crystal; space group; functional; quadrupole coupling size (Sb) [MHz]; highest NQR line (Sb) [MHz]
Ga4Au3Ca2Sb; P-4m2; r²SCAN; 262; 78.7